Calculated properties

Crystal & Space group & Method & Elastic-constant Debye temperature TD [K] \\
\hline
monoclinic Ga3PAsSb & Cm, #8 & PET-OMat-S (machine-learned potential) & 314.5 \\
orthorhombic Pt2Rb3CsH4 & Amm2, #38 & HISS & 139.5 \\